Calculated properties

r2SCAN+rVV10 run on free-standing TiO2(101) thin film (rutile, P42/mnm, 10 cation layers), pristine surface (remark: not checked against measurements) finished: tensile (+) or compressive (−) surface stress along the cell's 4.58 Å axis = 0.38 N/m, surface stress perpendicular to the 4.58 Å cell edge (tensile positive) = 0.24 N/m, magnitude of the surface stress fxy (x along the 4.58 Å cell edge) = 0.04 N/m